PBE0-D3(BJ) predicts that the gas-phase reaction TiCl2(OiPr)2 → TiCl(OiPr)2 + Cl has a Ti-Cl distance to the leaving ligand in the reactant of 2.219 Å, a total Wiberg-Mayer bond order to the leaving ligand of 0.90, a relaxed force constant of the bond that breaks of 224 N/m, a Bader charge on the leaving ligand in the reactant of -0.62 e and an electronic dissociation energy to unrelaxed fragments of 455 kJ/mol. PBE0-D3(BJ) predicts that the gas-phase reaction TiCl3(NEtMe) → TiCl2(NEtMe) + Cl has a Ti-Cl distance to the leaving ligand in the reactant of 2.208 Å, a total Wiberg-Mayer bond order to the leaving ligand of 0.93, a relaxed force constant of the bond that breaks of 228 N/m, a Bader charge on the leaving ligand in the reactant of -0.60 e and an electronic dissociation energy to unrelaxed fragments of 440 kJ/mol. PBE0-D3(BJ) gives the gas-phase reaction TiHCl3 → TiHCl2 + Cl a Ti-Cl distance to the leaving ligand in the reactant of 2.163 Å, a total Wiberg-Mayer bond order to the leaving ligand of 1.07, a relaxed force constant of the bond that breaks of 265 N/m, a Bader charge on the leaving ligand in the reactant of -0.54 e and an electronic dissociation energy to unrelaxed fragments of 432 kJ/mol. PBE0-D3(BJ) predicts that the gas-phase reaction TiCl3(acac) → TiCl2(acac) + Cl (acac: acetylacetonato) has a Ti-Cl distance to the leaving ligand in the reactant of 2.225 Å, a total Wiberg-Mayer bond order to the leaving ligand of 0.96, a relaxed force constant of the bond that breaks of 205 N/m, a Bader charge on the leaving ligand in the reactant of -0.57 e and an electronic dissociation energy to unrelaxed fragments of 366 kJ/mol.